Computed values

At the DFT-r2SCAN level, the lanthanum zirconium nickel germanide LaZrNi2Ge2 (#164) shows a density of states within about 0.2 eV of the Fermi level of 0.517 states/eV per atom. At the DFT (LDA) level, HfMo3C2N2 (R-3m) shows a density of states within about 0.2 eV of the Fermi level of 0.707 states/eV per atom. At the DFT-r2SCAN level, Bi5SeS4 (Immm) shows a density of states within about 0.2 eV of the Fermi level of 0.550 states/eV per atom. According to DFT (LDA), Hf3PdCoNiAl3 (#174) has a density of states within about 0.2 eV of the Fermi level of 0.427 states/eV per atom. At the MS1 level, the scandium gallium germanide ScGaGe (#63) shows a density of states within about 0.2 eV of the Fermi level of 0.374 states/eV per atom. At the DFT-PBEsol level, Ta6W intermetallic (#12) (+4.5% equibiaxial strain in (010)) shows a density of states within about 0.2 eV of the Fermi level of 1.111 states/eV per atom, an energy relative to the unstrained cell of 51.50 meV/atom and a mean in-plane stress, positive in tension of 10.31 GPa. According to DFT (LDA), Bi2GaSbTe6 (#6) has a density of states within about 0.2 eV of the Fermi level of 0.124 states/eV per atom. According to DFT-PBEsol, Ba2GaAl (R3m) (remark: doubtful) has a density of states within about 0.2 eV of the Fermi level of 0.702 states/eV per atom and a mean Fermi velocity of 2.382 10⁵ m/s. At the rev-vdW-DF2 level, 2H-NbSe2 (remark: doubtful: a label or description may not fit the structure that was computed) shows a density of states within about 0.2 eV of the Fermi level of 0.970 states/eV per atom, a shear modulus (Hill average) of 20.91 GPa, a Young's modulus (Hill average) of 54.44 GPa, an elastic constant C11 of 141.3 GPa, an elastic constant C12 of 48.59 GPa and an elastic constant C13 of 11.61 GPa. In experiments on it, the C11 is 106 GPa, the C12 is 14 GPa and the C13 is 31 GPa. According to r2SCAN+SOC, the vanadium molybdenum nitride VMo5N3 (#156) has a density of states within about 0.2 eV of the Fermi level of 0.599 states/eV per atom. At the DFT-PBEsol level, SrNi2GaAl intermetallic (#119) shows a density of states within about 0.2 eV of the Fermi level of 0.637 states/eV per atom, a shear modulus (Hill average) of 33.54 GPa, a Young's modulus (Hill average) of 89.05 GPa, an elastic constant C11 of 126.8 GPa, an elastic constant C12 of 54.38 GPa and an elastic constant C13 of 72.02 GPa. According to LDA (VWN), In2ScPd3 intermetallic (#123) has a density of states within about 0.2 eV of the Fermi level of 0.459 states/eV per atom. At the WC level, the zinc iridium germanide ZnIr2Ge (#225) shows a density of states within about 0.2 eV of the Fermi level of 0.408 states/eV per atom. At the DFT-r2SCAN level, NbPt5Pd2 (I4/mmm) shows a density of states within about 0.2 eV of the Fermi level of 0.901 states/eV per atom. At the DFT-PBEsol level, IrNi3Ge2Si2 (#6) (+2.4% axial strain along [001] at fixed cross-section) shows a density of states within about 0.2 eV of the Fermi level of 0.296 states/eV per atom, an energy relative to the unstrained cell of 5.634 meV/atom and a uniaxial stress, positive in tension of 5.652 GPa. At the DFT-PBEsol level, Co3B2 (P4/mbm) (at 6 GPa) shows a density of states within about 0.2 eV of the Fermi level of 0.908 states/eV per atom, a spin polarisation near the Fermi level of -13.66 % and a largest spin moment on one atom of 0.262 μB. According to vdW-DF-C09, the nickel germanide NiGe2 (#12) (+3% axial strain along [100] at fixed cross-section) has a density of states within about 0.2 eV of the Fermi level of 0.351 states/eV per atom. At the WC level, CoIr3 intermetallic (#221) (+2.4% biaxial strain in (001), no Poisson relaxation) shows a density of states within about 0.2 eV of the Fermi level of 1.554 states/eV per atom and a mean Fermi velocity of 3.747 10⁵ m/s. At the DFT-r2SCAN level, Ag5Sn4 (I4/mmm) shows a density of states within about 0.2 eV of the Fermi level of 0.325 states/eV per atom. According to rev-vdW-DF2, V2WS4Te2 (P3m1) has a density of states within about 0.2 eV of the Fermi level of 0.531 states/eV per atom, a spin polarisation near the Fermi level of -45.35 % and a largest spin moment on one atom of 0.751 μB. At the HSEsol level, VC (Cmcm) shows a density of states within about 0.2 eV of the Fermi level of 0.328 states/eV per atom and a mean Fermi velocity of 6.646 10⁵ m/s. At the PBEsol+D3(BJ) level, Mg3Cu4Ga intermetallic (#139) shows a density of states within about 0.2 eV of the Fermi level of 0.223 states/eV per atom. According to DFT (LDA), SrMg2Pd intermetallic (#63) (remark: doubtful: the k-mesh, or the interpolation on it, may be too coarse) has a density of states within about 0.2 eV of the Fermi level of 0.612 states/eV per atom. According to r2SCAN+D3(BJ)-ATM, Zr4Si2CN (#164) has a density of states within about 0.2 eV of the Fermi level of 0.358 states/eV per atom. At the DFT-r2SCAN level, CaPt2GaPb intermetallic (#129) (-2.4% equibiaxial strain in (001)) shows a density of states within about 0.2 eV of the Fermi level of 0.437 states/eV per atom and a mean in-plane stress, positive in tension of -1.967 GPa. According to DFT-PBEsol, the zirconium titanium boride Zr2Ti2B3 (#12) (in the Zr2Ti2C3 lattice) has a density of states within about 0.2 eV of the Fermi level of 0.765 states/eV per atom. According to WC, CoN (F-43m) has a density of states within about 0.2 eV of the Fermi level of 0.725 states/eV per atom and a mean Fermi velocity of 4.956 10⁵ m/s. At the DFT-r2SCAN level, TaNbCo5Ni intermetallic (#123) shows a density of states within about 0.2 eV of the Fermi level of 0.825 states/eV per atom. According to DFT-r2SCAN, Mn3B4 (Immm) (-1.6% biaxial strain in the (100) plane) has a density of states within about 0.2 eV of the Fermi level of 0.333 states/eV per atom, a spin polarisation near the Fermi level of -0.89 % and a largest spin moment on one atom of 2.381 μB. As measured, unstrained Mn3B4 (Immm) has an ordered moment of 0.44 μB (powder, for Mn, Mn at 4(g) site, neutron diffraction). According to optB86b-vdW, the titanium cobalt nickel germanide TiCoNi2Ge2 (#99) has a density of states within about 0.2 eV of the Fermi level of 1.137 states/eV per atom, a spin polarisation near the Fermi level of -26.32 % and a largest spin moment on one atom of 1.003 μB. At the DFT (LDA) level, the tantalum vanadium carbide Ta3VC4 (#221) (+1.6% [001] uniaxial strain) shows a density of states within about 0.2 eV of the Fermi level of 0.457 states/eV per atom. At the DFT-r2SCAN level, Fe3PtNi2 intermetallic (#156) (in the Ru3PtNi2 lattice) shows a density of states within about 0.2 eV of the Fermi level of 1.019 states/eV per atom, a spin polarisation near the Fermi level of -69.60 %, a largest spin moment on one atom of 3.090 μB and an orbital moment of the most magnetic element of 0.056 μB.